Relaxed structures from a DFT study of Cr on Si's site at the Si core of the basal 90° Shockley partial in SiC (P63mc)

They can include metastable forms and reference structures, such as a clean host or a free molecule. Learned potentials proposed many of the starting structures, and made any amorphous part.

The defect in the dipole's cell (C448CrSi447, net moment 2 μB), relaxed in r2SCAN:
896
Lattice="19.5527 -20.1928 -1.5565 17.7566 20.1928 1.5522 0 0 12.3107" pbc="T T T"
Si 8.974 -2.386 -0.185
C 14.175 -10.419 -0.064
C 8.888 -5.503 -0.063
C 17.58 -17.966 -0.014
Si 19.371 -17.343 -0.01
C 19.456 -15.451 -0.012
Si 15.94 -14.798 -0.012
Si 21.245 -14.824 -0.012
C 15.971 -12.908 -0.012
C 21.286 -12.921 -0.014
Si 14.204 -12.285 -0.014
Si 19.515 -12.288 -0.012
Si 24.854 -12.309 -0.02
C 19.531 -10.395 -0.016
C 24.868 -10.398 -0.014
Si 12.416 -9.786 -0.018
Si 17.752 -9.761 -0.019
Si 23.086 -9.755 -0.012
Si 28.434 -9.761 -0.016
C 12.406 -7.914 -0.022
C 17.726 -7.87 -0.013
C 23.078 -7.844 -0.01
C 28.443 -7.831 -0.009
Si 8.881 -7.353 -0.036
Si 14.165 -7.28 -0.02
Si 19.494 -7.239 -0.011
Si 24.86 -7.198 -0.009
Si 30.236 -7.206 -0.017
C 14.127 -5.401 -0.013
C 19.438 -5.349 -0.008
C 24.83 -5.285 -0.003
C 30.262 -5.288 -0.021
Si 10.643 -4.886 -0.02
Si 5.408 -4.812 -0.021
Si 15.874 -4.748 -0.007
Si 21.203 -4.705 -0.009
Si 32.082 -4.69 -0.012
Si 26.62 -4.618 0.031
C 10.652 -3.055 -0.01
C 5.49 -2.926 -0.019
C 15.773 -2.857 0
C 21.087 -2.81 -0.011
C 32.164 -2.784 -0.016
Si 13.988 -2.254 0.003
Si 3.79 -2.238 0.01
Si 19.266 -2.197 -0.006
Si 24.642 -2.115 0.012
Si 30.376 -2.108 -0.029
C 13.784 -0.366 0.027
C 19.055 -0.312 -0.003
C 36.012 -0.304 -0.006
C 26.564 -2.684 0.092
C 4.055 -0.345 0.071
Si 5.932 0.243 0.122
Si 11.991 0.229 0.07
Si 27.169 0.537 0.371
Si 9.406 0.205 1.201
C 8.071 -3.027 1.362
Si 25.078 0.535 1.404
C 8.968 2.096 1.413
C 20.232 -17.98 1.533
C 22.12 -15.466 1.529
C 16.807 -15.434 1.527
Si 23.921 -14.851 1.521
Si 18.587 -14.813 1.527
C 13.324 -12.886 1.528
C 18.63 -12.919 1.527
C 23.955 -12.939 1.521
Si 16.86 -12.293 1.527
Si 22.18 -12.295 1.525
C 11.544 -10.409 1.526
C 16.921 -10.417 1.527
C 22.194 -10.394 1.527
C 27.541 -10.408 1.522
Si 9.767 -9.807 1.524
Cr 15.086 -9.784 1.527
Si 20.412 -9.761 1.528
Si 25.762 -9.754 1.525
C 9.762 -7.942 1.511
C 20.393 -7.861 1.529
C 15.061 -7.841 1.525
C 25.763 -7.831 1.529
Si 11.527 -7.323 1.526
Si 16.832 -7.255 1.528
Si 22.169 -7.225 1.529
Si 27.55 -7.187 1.534
C 6.256 -5.456 1.515
C 11.507 -5.463 1.529
C 16.776 -5.366 1.531
C 22.12 -5.33 1.531
C 27.558 -5.268 1.547
Si 8.028 -4.877 1.457
Si 13.241 -4.787 1.529
Si 18.53 -4.723 1.531
Si 23.893 -4.675 1.533
Si 29.386 -4.656 1.533
C 2.889 -2.871 1.541
C 13.167 -2.896 1.541
C 18.414 -2.831 1.534
C 23.776 -2.781 1.536
C 29.456 -2.759 1.533
Si 6.372 -2.358 1.526
Si 11.396 -2.31 1.526
Si 16.61 -2.216 1.541
Si 21.939 -2.174 1.533
Si 33.118 -2.174 1.527
C 21.692 -0.292 1.53
C 33.361 -0.281 1.501
Si 19.893 0.329 1.54
Si 35.162 0.335 1.524
Si 29.926 0.394 1.524
C 14.382 2.178 1.55
C 19.724 2.221 1.542
Si 5.182 2.797 1.544
Si 10.752 2.758 1.515
Si 16.153 2.822 1.545
Si 21.468 2.865 1.54
Si 31.858 2.892 1.544
C 5.249 4.698 1.535
C 10.688 4.66 1.53
C 16.067 4.712 1.542
C 21.395 4.75 1.545
C 31.921 4.778 1.543
Si 7.057 5.308 1.508
Si 12.47 5.316 1.539
Si 17.838 5.355 1.542
Si 28.425 5.458 1.548
C 7.079 7.23 1.526
C 12.444 7.227 1.54
C 17.798 7.251 1.543
C 23.117 7.283 1.547
C 28.425 7.322 1.543
Si 10.655 7.854 1.537
Si 16.013 7.87 1.543
Si 21.341 7.887 1.544
Si 26.649 7.916 1.548
C 10.659 9.773 1.541
C 16.007 9.764 1.544
C 21.327 9.765 1.542
C 26.64 9.777 1.538
Si 14.23 10.402 1.544
Si 19.557 10.396 1.543
Si 24.864 10.383 1.54
C 14.252 12.309 1.546
C 19.571 12.287 1.544
C 24.864 12.251 1.535
Si 16.041 12.929 1.546
Si 21.346 12.899 1.542
C 16.096 14.824 1.549
C 21.389 14.781 1.543
Si 17.892 15.449 1.549
Si 27.662 -2.093 1.608
C 11.155 -0.421 1.592
C 1.345 -0.317 1.551
C 16.392 -0.331 1.558
Si 3.152 0.303 1.567
Si 14.57 0.285 1.582
C 3.354 2.194 1.551
C 30.083 2.287 1.558
C 24.91 2.386 1.551
Si 26.662 2.991 1.602
C 26.664 4.847 1.574
Si 23.146 5.404 1.551
C 18.006 17.346 1.555
Si 16.257 17.994 1.552
C 28.156 -0.24 1.737
C 6.745 -0.522 1.758
C 8.277 -0.526 2.471
Si 8.808 -2.357 2.905
Si 8.88 -7.34 3.045
C 8.877 -5.479 3.02
Si 10.617 -4.831 3.049
Si 24.683 -2.119 3.044
C 24.409 -0.237 3.001
C 30.82 -0.249 3.015
Si 22.553 0.36 3.049
Si 7.942 2.72 2.971
C 7.955 4.642 3.026
C 17.575 -17.965 3.066
Si 19.367 -17.342 3.07
C 19.454 -15.45 3.068
Si 15.95 -14.785 3.068
Si 21.242 -14.823 3.066
C 15.978 -12.901 3.068
C 21.284 -12.92 3.065
Si 14.207 -12.287 3.071
Si 19.513 -12.288 3.067
Si 24.856 -12.311 3.058
C 14.177 -10.422 3.118
C 19.53 -10.396 3.071
C 24.869 -10.399 3.064
Si 12.42 -9.791 3.068
Si 17.751 -9.763 3.075
Si 23.087 -9.756 3.066
Si 28.434 -9.76 3.064
C 12.412 -7.924 3.062
C 17.725 -7.871 3.07
C 23.078 -7.845 3.068
C 28.443 -7.83 3.074
Si 14.168 -7.281 3.07
Si 19.493 -7.24 3.069
Si 24.86 -7.199 3.068
Si 30.236 -7.206 3.075
C 14.13 -5.402 3.068
C 19.437 -5.35 3.071
C 24.833 -5.289 3.069
C 30.264 -5.289 3.084
Si 5.409 -4.818 3.065
Si 15.873 -4.746 3.07
Si 21.201 -4.707 3.07
Si 32.089 -4.697 3.074
Si 26.623 -4.62 3.076
C 5.496 -2.94 3.072
C 10.574 -2.936 3.056
C 15.77 -2.853 3.078
C 21.081 -2.815 3.071
C 32.184 -2.803 3.079
C 26.572 -2.688 3.079
Si 3.785 -2.248 3.08
Si 13.979 -2.247 3.085
Si 19.264 -2.198 3.074
Si 30.414 -2.112 3.07
C 13.699 -0.365 3.139
C 3.973 -0.35 3.11
C 19.046 -0.314 3.073
C 36.002 -0.302 3.075
Si 5.766 0.241 3.146
Si 0.504 0.321 3.093
Si 17.246 0.311 3.085
Si 32.564 0.36 3.052
C 6.069 2.131 3.067
C 11.662 2.12 3.086
C 17.07 2.205 3.082
C 22.354 2.247 3.081
C 32.711 2.254 3.076
C 27.526 2.376 3.149
Si 2.488 2.83 3.092
Si 13.453 2.783 3.089
Si 18.825 2.844 3.079
Si 24.07 2.93 3.101
Si 34.486 2.869 3.076
Si 29.276 2.998 3.093
C 13.377 4.681 3.08
C 18.74 4.73 3.08
C 24.03 4.801 3.101
C 29.299 4.849 3.083
Si 9.759 5.279 3.064
Si 15.157 5.335 3.082
Si 20.5 5.374 3.082
Si 25.782 5.445 3.107
Si 31.069 5.433 3.082
C 9.759 7.208 3.075
C 15.122 7.239 3.082
C 20.462 7.262 3.082
C 25.769 7.311 3.091
Si 7.979 7.864 3.069
Si 13.333 7.86 3.081
Si 18.683 7.878 3.081
Si 23.993 7.904 3.086
Si 29.309 7.92 3.082
C 13.332 9.767 3.083
C 18.671 9.765 3.082
C 23.981 9.77 3.08
Si 11.554 10.419 3.081
Si 16.898 10.399 3.082
Si 22.209 10.39 3.081
C 11.569 12.343 3.085
C 16.919 12.297 3.084
C 22.215 12.271 3.08
Si 18.699 12.918 3.084
Si 23.989 12.869 3.073
Si 13.367 12.951 3.084
C 18.754 14.808 3.087
C 13.413 14.851 3.085
Si 20.539 15.427 3.084
Si 15.223 15.467 3.087
C 15.329 17.365 3.088
Si 18.912 17.979 3.095
Si 11.82 0.22 3.187
Si 27.875 0.564 3.443
Si 8.339 0.214 4.293
C 8.057 -3.006 4.495
Si 29.97 0.539 4.473
C 8.796 2.082 4.502
C 20.231 -17.979 4.607
Si 22.038 -17.359 4.61
C 22.12 -15.464 4.603
C 16.805 -15.436 4.607
Si 18.584 -14.81 4.607
Si 23.92 -14.849 4.597
C 13.319 -12.896 4.611
C 18.623 -12.913 4.606
C 23.955 -12.938 4.597
Si 16.857 -12.28 4.607
Si 22.18 -12.295 4.603
C 11.54 -10.41 4.608
C 16.862 -10.396 4.61
C 22.196 -10.394 4.606
C 27.54 -10.409 4.599
Si 9.766 -9.808 4.601
Si 15.087 -9.77 4.616
Si 20.416 -9.76 4.608
Si 25.762 -9.753 4.603
C 9.762 -7.944 4.585
C 15.062 -7.888 4.608
C 20.396 -7.859 4.608
C 25.762 -7.829 4.608
Si 11.524 -7.321 4.591
Si 16.825 -7.254 4.607
Si 22.172 -7.222 4.608
Si 27.546 -7.178 4.613
C 6.256 -5.462 4.597
C 11.505 -5.456 4.583
C 16.772 -5.37 4.609
C 22.127 -5.324 4.608
C 27.536 -5.244 4.625
Si 8.019 -4.867 4.556
Si 13.245 -4.795 4.605
Si 18.526 -4.725 4.61
Si 23.905 -4.668 4.607
Si 29.34 -4.605 4.609
C 2.891 -2.865 4.621
C 13.18 -2.915 4.614
C 18.411 -2.833 4.613
C 23.81 -2.766 4.599
C 29.338 -2.631 4.605
Si 11.414 -2.363 4.626
Si 6.376 -2.299 4.608
Si 16.611 -2.216 4.616
Si 21.95 -2.172 4.603
Si 33.129 -2.175 4.609
C 1.36 -0.317 4.641
C 16.405 -0.331 4.623
C 21.693 -0.292 4.58
C 33.362 -0.283 4.607
Si 14.595 0.287 4.64
Si 19.891 0.328 4.602
Si 35.16 0.336 4.617
Si 25.118 0.387 4.6
C 3.368 2.189 4.634
C 14.398 2.181 4.623
C 19.719 2.221 4.616
C 24.957 2.285 4.633
C 30.141 2.389 4.621
Si 10.683 2.685 4.598
Si 5.202 2.782 4.627
Si 16.161 2.825 4.621
Si 21.462 2.865 4.617
Si 31.892 2.935 4.618
C 10.655 4.62 4.61
C 5.256 4.688 4.615
C 16.072 4.714 4.619
C 21.393 4.751 4.621
C 26.662 4.833 4.649
C 31.94 4.807 4.619
Si 7.064 5.295 4.588
Si 12.453 5.296 4.616
Si 17.84 5.357 4.62
Si 23.14 5.417 4.627
Si 28.425 5.447 4.631
C 7.081 7.223 4.604
C 12.436 7.216 4.618
C 17.799 7.251 4.62
C 23.114 7.291 4.624
C 28.425 7.316 4.623
Si 10.653 7.855 4.614
Si 16.014 7.87 4.62
Si 21.338 7.89 4.622
Si 26.65 7.914 4.627
C 10.659 9.773 4.618
C 16.007 9.765 4.621
C 21.326 9.767 4.62
C 26.64 9.775 4.617
Si 14.23 10.404 4.621
Si 19.556 10.396 4.621
Si 24.865 10.385 4.617
C 14.252 12.311 4.623
C 19.57 12.286 4.622
C 24.865 12.255 4.612
Si 16.041 12.93 4.623
Si 21.345 12.898 4.62
C 16.096 14.825 4.625
C 21.388 14.779 4.621
Si 17.892 15.451 4.626
C 18.004 17.349 4.632
Si 16.254 17.994 4.63
Si 27.38 -2.064 4.674
C 6.593 -0.402 4.688
Si 3.18 0.298 4.667
Si 26.668 2.973 4.676
C 11.024 -0.533 4.836
C 26.893 -0.233 4.799
C 9.482 -0.554 5.513
Si 8.973 -2.385 5.97
C 17.58 -17.966 6.142
Si 19.371 -17.342 6.146
C 19.456 -15.449 6.145
Si 15.939 -14.795 6.144
Si 21.244 -14.823 6.144
C 15.97 -12.904 6.144
C 21.285 -12.921 6.142
Si 14.205 -12.275 6.145
Si 19.513 -12.287 6.144
Si 24.855 -12.309 6.136
C 14.203 -10.401 6.15
C 19.524 -10.395 6.145
C 24.868 -10.398 6.141
Si 12.427 -9.79 6.142
Si 17.746 -9.764 6.146
Si 23.088 -9.755 6.144
Si 28.434 -9.761 6.139
C 12.41 -7.915 6.137
C 17.722 -7.872 6.145
C 23.078 -7.844 6.146
C 28.443 -7.831 6.146
Si 8.88 -7.352 6.121
Si 14.17 -7.28 6.145
Si 19.491 -7.24 6.146
Si 24.86 -7.197 6.147
Si 30.236 -7.206 6.138
C 8.888 -5.503 6.092
C 14.128 -5.403 6.147
C 19.437 -5.35 6.148
C 30.262 -5.289 6.135
Si 10.642 -4.886 6.136
Si 5.408 -4.812 6.134
Si 15.874 -4.747 6.149
Si 21.202 -4.705 6.146
Si 32.082 -4.69 6.144
C 10.651 -3.055 6.146
C 5.49 -2.926 6.136
C 21.086 -2.81 6.144
C 32.164 -2.784 6.139
Si 19.266 -2.197 6.15
Si 30.376 -2.108 6.127
C 24.233 -0.261 6.104
C 36.012 -0.304 6.15
C 30.643 -0.217 6.079
Si 22.489 0.351 6.129
Si 32.497 0.37 6.125
C 11.689 2.122 6.141
Si 7.953 2.723 6.09
C 7.958 4.646 6.125
Si 9.76 5.283 6.144
Si 7.979 7.863 6.146
C 24.831 -5.285 6.152
Si 26.62 -4.618 6.186
C 15.773 -2.856 6.156
C 26.565 -2.684 6.247
Si 13.988 -2.252 6.158
Si 3.79 -2.238 6.166
Si 24.642 -2.115 6.167
C 13.784 -0.365 6.182
C 4.055 -0.345 6.226
C 19.055 -0.312 6.152
Si 11.99 0.23 6.226
Si 0.5 0.322 6.167
Si 17.241 0.311 6.166
C 6.099 2.141 6.183
C 17.068 2.204 6.162
C 22.345 2.246 6.152
C 32.699 2.255 6.155
C 27.514 2.353 6.227
Si 13.465 2.795 6.153
Si 18.825 2.841 6.159
Si 24.065 2.934 6.155
Si 29.267 2.945 6.176
Si 34.482 2.866 6.158
C 13.382 4.688 6.155
C 18.74 4.729 6.159
C 24.027 4.803 6.159
C 29.292 4.818 6.169
Si 15.16 5.339 6.156
Si 20.5 5.373 6.16
Si 25.781 5.442 6.181
Si 31.062 5.42 6.162
C 9.76 7.211 6.152
C 15.124 7.24 6.158
C 20.462 7.262 6.161
C 25.768 7.31 6.167
Si 13.335 7.859 6.156
Si 18.682 7.878 6.16
Si 23.992 7.903 6.163
Si 29.308 7.919 6.161
C 13.334 9.765 6.158
C 18.671 9.765 6.16
C 23.981 9.77 6.157
Si 11.556 10.414 6.158
Si 16.898 10.399 6.16
Si 22.209 10.39 6.158
C 11.575 12.332 6.163
C 16.918 12.298 6.162
C 22.215 12.27 6.158
Si 13.37 12.948 6.164
Si 18.699 12.918 6.161
Si 23.989 12.866 6.153
C 13.418 14.847 6.167
C 18.753 14.809 6.164
Si 20.539 15.43 6.163
Si 15.226 15.466 6.166
C 15.336 17.364 6.169
Si 18.914 17.98 6.175
Si 5.932 0.244 6.278
Si 27.169 0.537 6.527
Si 9.405 0.205 7.356
C 8.071 -3.027 7.518
Si 8.027 -4.876 7.612
Si 25.078 0.535 7.559
C 8.968 2.096 7.568
C 20.232 -17.98 7.688
C 22.12 -15.466 7.684
C 16.807 -15.432 7.682
Si 23.921 -14.851 7.677
Si 18.585 -14.808 7.682
C 13.325 -12.883 7.683
C 18.624 -12.911 7.682
C 23.955 -12.939 7.676
Si 16.857 -12.28 7.682
Si 22.18 -12.295 7.681
C 11.546 -10.411 7.682
C 16.861 -10.397 7.682
C 22.194 -10.394 7.682
C 27.542 -10.408 7.678
Si 9.769 -9.807 7.679
Si 15.085 -9.775 7.682
Si 20.412 -9.761 7.683
Si 25.763 -9.754 7.68
C 9.763 -7.942 7.666
C 15.063 -7.892 7.681
C 20.393 -7.861 7.685
C 25.764 -7.831 7.685
Si 11.527 -7.324 7.681
Si 16.825 -7.255 7.684
Si 22.169 -7.225 7.685
Si 27.551 -7.187 7.69
C 6.255 -5.456 7.671
C 11.507 -5.463 7.684
C 16.772 -5.37 7.687
C 22.12 -5.33 7.686
C 27.558 -5.268 7.702
Si 13.24 -4.785 7.684
Si 18.527 -4.725 7.687
Si 23.893 -4.675 7.689
Si 29.386 -4.656 7.688
C 2.889 -2.871 7.697
C 13.166 -2.894 7.696
C 18.412 -2.832 7.689
C 23.776 -2.781 7.691
C 29.456 -2.759 7.688
Si 6.372 -2.358 7.681
Si 11.395 -2.31 7.681
Si 16.61 -2.216 7.696
Si 21.938 -2.174 7.688
Si 33.118 -2.174 7.682
C 11.155 -0.42 7.747
C 1.345 -0.317 7.706
C 16.391 -0.33 7.713
C 21.692 -0.292 7.686
C 33.361 -0.281 7.656
Si 3.152 0.303 7.723
Si 14.57 0.286 7.738
Si 19.893 0.329 7.695
Si 35.163 0.336 7.68
Si 29.926 0.394 7.68
C 3.354 2.194 7.706
C 14.382 2.179 7.705
C 19.724 2.221 7.697
C 30.083 2.287 7.714
C 24.91 2.386 7.707
Si 5.182 2.797 7.699
Si 10.753 2.758 7.67
Si 16.154 2.822 7.701
Si 21.468 2.865 7.695
Si 31.858 2.892 7.7
C 5.249 4.698 7.69
C 10.688 4.66 7.686
C 16.068 4.713 7.697
C 21.395 4.75 7.7
C 26.664 4.846 7.729
C 31.922 4.777 7.699
Si 7.057 5.308 7.663
Si 12.47 5.316 7.694
Si 17.838 5.355 7.698
Si 23.146 5.404 7.706
Si 28.425 5.457 7.704
C 7.079 7.23 7.682
C 12.444 7.227 7.696
C 17.798 7.251 7.698
C 23.117 7.283 7.702
C 28.424 7.322 7.699
Si 10.655 7.854 7.693
Si 16.013 7.87 7.698
Si 21.341 7.887 7.699
Si 26.649 7.915 7.704
C 10.659 9.773 7.697
C 16.007 9.765 7.699
C 21.327 9.765 7.697
C 26.639 9.776 7.695
Si 14.23 10.402 7.699
Si 19.557 10.396 7.698
Si 24.864 10.383 7.696
C 14.252 12.309 7.702
C 19.571 12.287 7.699
C 24.863 12.251 7.691
Si 16.04 12.929 7.702
Si 21.346 12.899 7.697
C 16.096 14.824 7.704
C 21.389 14.781 7.698
Si 17.892 15.449 7.704
C 18.006 17.346 7.71
Si 16.257 17.994 7.707
Si 27.662 -2.093 7.763
Si 26.662 2.991 7.758
C 6.745 -0.522 7.913
C 28.156 -0.239 7.893
C 8.277 -0.526 8.626
Si 8.807 -2.357 9.06
Si 7.942 2.72 9.127
C 17.575 -17.965 9.221
Si 19.367 -17.341 9.224
C 19.453 -15.448 9.222
Si 15.95 -14.782 9.222
Si 21.242 -14.822 9.221
C 15.977 -12.897 9.222
C 21.283 -12.92 9.22
Si 14.208 -12.277 9.223
Si 19.512 -12.287 9.221
Si 24.857 -12.311 9.213
C 14.206 -10.404 9.215
C 19.523 -10.395 9.221
C 24.87 -10.399 9.218
Si 12.43 -9.794 9.219
Si 17.745 -9.766 9.22
Si 23.088 -9.756 9.22
Si 28.434 -9.76 9.22
C 12.417 -7.925 9.214
C 17.721 -7.873 9.222
C 23.079 -7.844 9.223
C 28.443 -7.83 9.229
Si 8.88 -7.339 9.2
Si 14.172 -7.281 9.216
Si 19.49 -7.241 9.223
Si 24.861 -7.199 9.223
Si 30.236 -7.206 9.231
C 8.876 -5.479 9.175
C 14.132 -5.404 9.218
C 19.435 -5.351 9.226
C 24.833 -5.289 9.224
C 30.264 -5.289 9.239
Si 5.408 -4.818 9.22
Si 10.616 -4.83 9.204
Si 15.873 -4.745 9.225
Si 21.2 -4.707 9.225
Si 32.089 -4.697 9.23
Si 26.623 -4.62 9.231
C 5.496 -2.94 9.228
C 10.574 -2.935 9.211
C 15.77 -2.852 9.233
C 21.08 -2.815 9.226
C 32.184 -2.803 9.234
C 26.572 -2.688 9.234
Si 3.785 -2.248 9.236
Si 13.979 -2.246 9.24
Si 19.263 -2.199 9.229
Si 24.683 -2.119 9.2
Si 30.414 -2.112 9.225
C 19.045 -0.315 9.228
C 36.002 -0.302 9.23
C 24.409 -0.237 9.156
C 30.82 -0.249 9.17
Si 0.504 0.321 9.249
Si 17.246 0.312 9.241
Si 22.553 0.36 9.204
Si 32.564 0.359 9.207
C 6.069 2.131 9.222
C 11.662 2.121 9.241
C 17.07 2.205 9.237
C 22.354 2.247 9.236
C 32.711 2.253 9.232
Si 2.488 2.831 9.248
Si 13.453 2.783 9.245
Si 18.825 2.844 9.234
Si 34.486 2.87 9.232
Si 29.277 2.998 9.248
C 7.955 4.642 9.181
C 13.377 4.681 9.236
C 18.74 4.73 9.236
C 29.3 4.85 9.238
Si 9.759 5.279 9.22
Si 15.157 5.335 9.237
Si 20.5 5.374 9.238
Si 31.07 5.435 9.237
C 9.759 7.208 9.23
C 15.122 7.239 9.237
C 20.462 7.262 9.238
C 25.768 7.311 9.246
Si 7.979 7.863 9.225
Si 13.333 7.861 9.237
Si 18.683 7.878 9.237
Si 23.992 7.904 9.241
Si 29.309 7.918 9.237
C 13.332 9.767 9.238
C 18.671 9.765 9.237
C 23.98 9.77 9.235
Si 11.554 10.419 9.236
Si 16.898 10.399 9.238
Si 22.208 10.39 9.236
C 11.569 12.343 9.24
C 16.919 12.297 9.24
C 22.215 12.271 9.235
Si 18.699 12.918 9.239
Si 23.988 12.869 9.229
Si 13.367 12.951 9.239
C 18.754 14.808 9.242
C 13.413 14.851 9.241
Si 20.539 15.427 9.24
Si 15.223 15.467 9.242
C 15.329 17.365 9.244
Si 18.912 17.979 9.25
C 13.699 -0.364 9.295
C 3.973 -0.35 9.265
Si 5.766 0.241 9.301
Si 11.82 0.22 9.342
C 27.526 2.376 9.304
Si 24.07 2.93 9.256
C 24.029 4.801 9.256
Si 25.781 5.445 9.262
Si 27.876 0.564 9.599
Si 8.339 0.214 10.448
Si 29.97 0.539 10.628
Si 15.087 -9.77 10.749
C 9.762 -7.944 10.738
Si 11.524 -7.321 10.742
C 11.505 -5.456 10.736
Si 8.019 -4.867 10.711
C 8.057 -3.006 10.651
C 21.693 -0.292 10.735
C 8.796 2.082 10.658
Si 7.064 5.295 10.743
C 20.231 -17.979 10.762
Si 22.038 -17.359 10.766
C 22.12 -15.464 10.758
C 16.805 -15.436 10.76
Si 18.584 -14.81 10.762
Si 23.92 -14.849 10.752
C 13.319 -12.896 10.758
C 18.623 -12.913 10.761
C 23.955 -12.938 10.752
Si 16.857 -12.28 10.762
Si 22.18 -12.295 10.757
C 11.54 -10.41 10.753
C 16.862 -10.396 10.758
C 22.196 -10.394 10.758
C 27.54 -10.409 10.755
Si 9.766 -9.808 10.751
Si 20.416 -9.76 10.758
Si 25.762 -9.753 10.758
C 15.062 -7.888 10.755
C 20.396 -7.859 10.761
C 25.762 -7.829 10.763
Si 16.825 -7.254 10.76
Si 22.172 -7.222 10.762
Si 27.546 -7.178 10.768
C 6.256 -5.462 10.752
C 16.772 -5.37 10.764
C 22.127 -5.324 10.763
C 27.536 -5.244 10.781
Si 13.245 -4.795 10.756
Si 18.526 -4.725 10.765
Si 23.905 -4.668 10.762
Si 29.34 -4.605 10.764
C 2.891 -2.865 10.776
C 13.18 -2.915 10.767
C 18.411 -2.833 10.768
C 23.81 -2.766 10.754
C 29.338 -2.631 10.761
Si 11.414 -2.363 10.781
Si 6.376 -2.299 10.764
Si 16.611 -2.216 10.772
Si 21.95 -2.172 10.758
Si 33.129 -2.175 10.764
Si 27.38 -2.064 10.829
C 6.593 -0.402 10.843
C 1.36 -0.317 10.796
C 16.405 -0.331 10.779
C 33.362 -0.283 10.762
Si 3.18 0.298 10.822
Si 14.595 0.287 10.795
Si 19.891 0.328 10.757
Si 35.16 0.337 10.772
Si 25.118 0.387 10.755
C 3.368 2.189 10.79
C 14.398 2.181 10.778
C 19.719 2.22 10.772
C 24.957 2.285 10.788
C 30.141 2.39 10.777
Si 10.683 2.685 10.754
Si 5.202 2.782 10.783
Si 16.161 2.825 10.776
Si 21.462 2.865 10.772
Si 31.892 2.935 10.773
Si 26.668 2.973 10.831
C 10.655 4.62 10.765
C 5.257 4.688 10.77
C 16.072 4.714 10.775
C 21.392 4.751 10.776
C 26.662 4.833 10.804
C 31.941 4.806 10.773
Si 12.453 5.296 10.771
Si 17.84 5.357 10.775
Si 23.139 5.416 10.782
Si 28.425 5.447 10.786
C 7.082 7.222 10.759
C 12.436 7.216 10.773
C 17.799 7.251 10.776
C 23.113 7.29 10.78
C 28.424 7.315 10.778
Si 10.653 7.855 10.77
Si 16.014 7.87 10.775
Si 21.338 7.89 10.777
Si 26.649 7.914 10.781
C 10.659 9.773 10.774
C 16.007 9.765 10.776
C 21.325 9.767 10.775
C 26.638 9.774 10.77
Si 14.23 10.404 10.776
Si 19.556 10.396 10.776
Si 24.865 10.385 10.772
C 14.252 12.311 10.778
C 19.57 12.286 10.777
C 24.864 12.255 10.767
Si 16.041 12.93 10.778
Si 21.345 12.898 10.775
C 16.096 14.825 10.781
C 21.388 14.779 10.777
Si 17.892 15.451 10.781
C 18.004 17.349 10.788
Si 16.254 17.994 10.785
C 11.024 -0.533 10.991
C 26.893 -0.233 10.954
C 9.482 -0.554 11.668
C 30.643 -0.217 12.235
Si 7.953 2.723 12.245
C 24.233 -0.261 12.259
Si 0.5 0.322 12.322
Si 17.241 0.311 12.321
Si 22.489 0.351 12.285
Si 32.497 0.37 12.28
C 6.099 2.141 12.339
C 11.689 2.121 12.297
C 17.068 2.204 12.318
C 22.345 2.246 12.307
C 32.699 2.255 12.31
Si 13.465 2.795 12.308
Si 18.825 2.841 12.314
Si 24.065 2.934 12.31
Si 29.267 2.945 12.331
Si 34.482 2.866 12.313
C 7.958 4.645 12.281
C 13.382 4.688 12.311
C 18.74 4.729 12.315
C 24.027 4.803 12.314
C 29.292 4.818 12.324
Si 9.76 5.283 12.299
Si 15.16 5.338 12.312
Si 20.5 5.373 12.316
Si 25.781 5.442 12.336
Si 31.062 5.42 12.313
C 9.76 7.211 12.307
C 15.124 7.24 12.313
C 20.462 7.262 12.316
C 25.768 7.31 12.323
Si 7.979 7.863 12.302
Si 13.335 7.859 12.311
Si 18.682 7.878 12.315
Si 23.992 7.903 12.318
Si 29.308 7.92 12.314
C 13.334 9.765 12.313
C 18.671 9.765 12.315
C 23.981 9.77 12.312
Si 11.556 10.414 12.314
Si 16.898 10.399 12.316
Si 22.209 10.39 12.314
C 11.575 12.332 12.318
C 16.918 12.298 12.317
C 22.215 12.27 12.313
Si 13.37 12.948 12.319
Si 18.699 12.918 12.317
Si 23.989 12.866 12.308
C 13.418 14.847 12.323
C 18.753 14.809 12.319
Si 20.539 15.43 12.318
Si 15.226 15.466 12.321
C 15.336 17.364 12.324
Si 18.914 17.98 12.33
C 27.514 2.353 12.383
